Computed values

H incorporated on the O sublattice in alpha-gallium oxide (charge +1, no free-carrier scattering, 1e20 defects/cm³) was studied in HSE06 (partly with r2SCAN force constants) + T-matrix and Boltzmann transport (remark: the same calculation in r2SCAN missed its lab check on dopants that give free carriers; the defect's scattering is probably a little low), where its mean phonon-defect scattering rate at 1.5 THz (force-constant perturbation only) equals 0.89 ns⁻¹, its mean phonon-defect scattering rate at 2 THz (force-constant perturbation only) equals 3.4 ns⁻¹, its mean phonon-defect scattering rate at 3 THz (force-constant perturbation only) equals 43 ns⁻¹, its mean phonon-defect scattering rate at 4 THz (force-constant perturbation only) equals 48 ns⁻¹, its mean phonon-defect scattering rate at 6 THz (force-constant perturbation only) equals 64 ns⁻¹ and its mean phonon-defect scattering rate at 8 THz (force-constant perturbation only) equals 54 ns⁻¹.
Within r2SCAN + T-matrix and Boltzmann transport, Ge incorporated on the Ga sublattice in ZnInGaO₄ (indium gallium zinc oxide) in #160 (ordered model, charge +1, no free-carrier scattering, 1e20 defects/cm³) (remark: this method missed its lab check on dopants that give free carriers; the defect's scattering is probably a little low; the real, disordered material conducts heat much less well) is found to have a mean phonon-defect scattering rate at 0.5 THz (force-constant perturbation only) of 0.0020 ns⁻¹, a mean phonon-defect scattering rate at 1 THz (force-constant perturbation only) of 0.029 ns⁻¹, a mean phonon-defect scattering rate at 1.5 THz (force-constant perturbation only) of 0.13 ns⁻¹, a mean phonon-defect scattering rate at 2 THz (force-constant perturbation only) of 0.47 ns⁻¹, a mean phonon-defect scattering rate at 3 THz (force-constant perturbation only) of 14 ns⁻¹ and a mean phonon-defect scattering rate at 4 THz (force-constant perturbation only) of 6.8 ns⁻¹.
Interstitial F in wurtzite BeO in P63mc (charge -1, no free-carrier scattering, 1e20 defects/cm³) was studied in PBEsol (partly with r2SCAN force constants) + T-matrix and Boltzmann transport (remark: the same calculation in r2SCAN missed its lab check on dopants that give free carriers; the defect's scattering is probably a little low), where its mean phonon-defect scattering rate at 3 THz (force-constant perturbation only) equals 2.1 ns⁻¹, its mean phonon-defect scattering rate at 4 THz (force-constant perturbation only) equals 7.6 ns⁻¹, its mean phonon-defect scattering rate at 6 THz (force-constant perturbation only) equals 52 ns⁻¹, its mean phonon-defect scattering rate at 8 THz (force-constant perturbation only) equals 170 ns⁻¹, its mean phonon-defect scattering rate at 12 THz (force-constant perturbation only) equals 190 ns⁻¹ and its mean phonon-defect scattering rate at 16 THz (force-constant perturbation only) equals 190 ns⁻¹.
Ge on Al's site in α-Al2O3 in R-3c (charge -3, Ge relaxed off the site, no free-carrier scattering, 1e20 defects/cm³) was studied in HSE06 (partly with r2SCAN force constants) + T-matrix and Boltzmann transport (remark: the same calculation in r2SCAN missed its lab check on dopants that give free carriers; the defect's scattering is probably a little low), where its mean phonon-defect scattering rate at 2 THz (force-constant perturbation only) equals 4.9 ns⁻¹, its mean phonon-defect scattering rate at 3 THz (force-constant perturbation only) equals 34 ns⁻¹, its mean phonon-defect scattering rate at 4 THz (force-constant perturbation only) equals 200 ns⁻¹, its mean phonon-defect scattering rate at 6 THz (force-constant perturbation only) equals 380 ns⁻¹, its mean phonon-defect scattering rate at 8 THz (force-constant perturbation only) equals 270 ns⁻¹ and its mean phonon-defect scattering rate at 12 THz (force-constant perturbation only) equals 300 ns⁻¹.
Zn incorporated on the Si sublattice in 3C-silicon carbide in #216 (charge -2, no free-carrier scattering, 1e20 defects/cm³) was studied in r2SCAN + T-matrix and Boltzmann transport (remark: this method missed its lab check on dopants that give free carriers; the defect's scattering is probably a little low), where its mean phonon-defect scattering rate at 2 THz (force-constant perturbation only) equals 0.035 ns⁻¹, its mean phonon-defect scattering rate at 3 THz (force-constant perturbation only) equals 0.18 ns⁻¹, its mean phonon-defect scattering rate at 4 THz (force-constant perturbation only) equals 0.69 ns⁻¹, its mean phonon-defect scattering rate at 6 THz (force-constant perturbation only) equals 10 ns⁻¹, its mean phonon-defect scattering rate at 8 THz (force-constant perturbation only) equals 110 ns⁻¹ and its mean phonon-defect scattering rate at 12 THz (force-constant perturbation only) equals 73 ns⁻¹.
Within PBEsol (partly with r2SCAN force constants) + T-matrix and Boltzmann transport, an interstitial Zn atom in diamond cubic silicon in #227 (charge +1, 1 unpaired electron, no free-carrier scattering, 1e20 defects/cm³) (remark: the same calculation in r2SCAN missed its lab check on dopants that give free carriers; leaves out scattering by the defect's spin or reorientation) is found to have a mean phonon-defect scattering rate at 1 THz (force-constant perturbation only) of 0.019 ns⁻¹, a mean phonon-defect scattering rate at 1.5 THz (force-constant perturbation only) of 0.11 ns⁻¹, a mean phonon-defect scattering rate at 2 THz (force-constant perturbation only) of 0.44 ns⁻¹, a mean phonon-defect scattering rate at 3 THz (force-constant perturbation only) of 32 ns⁻¹, a mean phonon-defect scattering rate at 4 THz (force-constant perturbation only) of 29 ns⁻¹ and a mean phonon-defect scattering rate at 6 THz (force-constant perturbation only) of 45 ns⁻¹.
Within PBEsol (partly with r2SCAN force constants) + T-matrix and Boltzmann transport, B incorporated on the Zn sublattice in wurtzite zinc oxide (charge +1, no free-carrier scattering, 1e20 defects/cm³) (remark: the same calculation in r2SCAN missed its lab check on dopants that give free carriers; the defect's scattering is probably a little low; the longest shear waves are probably too slow) is found to have a mean phonon-defect scattering rate at 0.5 THz (force-constant perturbation only) of 0.054 ns⁻¹ and a mean phonon-defect scattering rate at 1 THz (force-constant perturbation only) of 0.58 ns⁻¹.
Si incorporated on the N sublattice in zincblende boron nitride (charge +2, 3 unpaired electrons, no free-carrier scattering, 1e20 defects/cm³) was studied in HSE06 (partly with r2SCAN force constants) + T-matrix and Boltzmann transport (remark: the same calculation in r2SCAN missed its lab check on dopants that give free carriers; the defect's scattering is probably a little low; leaves out scattering by the defect's spin or reorientation; from a small supercell, whose images affect the defect strongly), where its mean phonon-defect scattering rate at 3 THz (force-constant perturbation only) equals 0.11 ns⁻¹, its mean phonon-defect scattering rate at 4 THz (force-constant perturbation only) equals 0.35 ns⁻¹, its mean phonon-defect scattering rate at 6 THz (force-constant perturbation only) equals 1.9 ns⁻¹, its mean phonon-defect scattering rate at 8 THz (force-constant perturbation only) equals 6.7 ns⁻¹, its mean phonon-defect scattering rate at 12 THz (force-constant perturbation only) equals 160 ns⁻¹ and its mean phonon-defect scattering rate at 16 THz (force-constant perturbation only) equals 160 ns⁻¹.